DFT results

Calculations on Cu [No. 225] (under [110] uniaxial tensile stress) with DFT (r2SCAN) yield a lateral strain in the [001] direction at 1% elongation of -0.8 %, a lateral strain in the [001] direction at 2.5% elongation of -2.1 %, a lateral strain in the [001] direction at 5% elongation of -4.4 %, a lateral strain in the [001] direction at 6.2% elongation of -5.6 %, a lateral strain in the [001] direction at 7.5% elongation of -7.0 % and a lateral strain in the [001] direction at 8.8% elongation of -8.4 %.

With DFT (r2SCAN), we obtain for InSb [No. 216] (under [111] uniaxial tensile stress) a lateral strain normal to both the tensile axis and [1-10] at 1% elongation of -0.2 %, a lateral strain normal to both the tensile axis and [1-10] at 2.5% elongation of -0.5 %, a lateral strain normal to both the tensile axis and [1-10] at 5% elongation of -1.0 %, a lateral strain normal to both the tensile axis and [1-10] at 7.5% elongation of -1.4 %, a lateral strain normal to both the tensile axis and [1-10] at 10% elongation of -1.7 % and a lateral strain normal to both the tensile axis and [1-10] at 12.5% elongation of -1.9 %.